Computed values

Ta4VB2As (I4/mcm) by r2SCAN meta-GGA => theoretical density 13.45 g/cm^3, energy relative to competing phases -47 meV atom⁻¹, cohesive energy per atom 7.23 eV atom⁻¹, N(EF) 0.21 per eV per atom
BaCo2RuO5 (Cm) by r2SCAN+U => theoretical density 6.17 g/cm^3, energy relative to competing phases 50 meV atom⁻¹, N(EF) 0.16 per eV per atom
ScIn3O3 (P3) by r2SCAN meta-GGA => theoretical density 6.31 g/cm^3, energy relative to competing phases 74 meV atom⁻¹, cohesive energy per atom 4.79 eV atom⁻¹, N(EF) 0.12 per eV per atom
Co3Mn4SiO13(OH)3 (P1) by r2SCAN+rVV10 => theoretical density 5.30 g/cm^3, energy relative to competing phases 45 meV atom⁻¹, cohesive energy per atom 4.98 eV atom⁻¹
ZnGeC (P-1) by r2SCAN meta-GGA => theoretical density 5.04 g/cm^3, energy relative to competing phases 55 meV atom⁻¹, cohesive energy per atom 4.27 eV atom⁻¹, N(EF) 0.11 per eV per atom
BaLaNbO5 (P2_1/c) by r2SCAN meta-GGA => theoretical density 6.50 g/cm^3, energy relative to competing phases 43 meV atom⁻¹, cohesive energy per atom 6.65 eV atom⁻¹
Mn3H2 (Cmcm) by r2SCAN meta-GGA => theoretical density 5.88 g/cm^3, cohesive energy per atom 2.93 eV atom⁻¹, N(EF) 0.314 per eV per atom
CaAlSn (P6_3/mmc) by r2SCAN meta-GGA => theoretical density 3.97 g/cm^3, cohesive energy per atom 3.47 eV atom⁻¹, N(EF) 0.111 per eV per atom